First-principles data

| compound | space group | system | method | remark | result |
|---|---|---|---|---|---|
| Mn2Ga5 | P4/mbm | +2.4% biaxial strain in the (110) plane | GGA-PBEsol | - | strain component in the direction normal to (110) -1.154 % |
| TaNi4 | I4/m | - | SOGGA11 | - | atomic volume 13 Å^3/atom |
| tetragonal InAuS$_{2}$ | P4$_{2}$/m | +1% (001) biaxial strain | r²SCAN | doubtful: it relaxed to a cell whose proportions differ from the given one's by over 8% | harmonic mean of the directional hole effective masses 2.052 m_e; ΔE vs. the undeformed cell 0.140 meV per atom; mean in-plane stress (negative in compression) 0.122 GPa |
| CsNa2TaSe3O | Cm | at 1 GPa | HSE | - | atomic volume 28 Å^3/atom |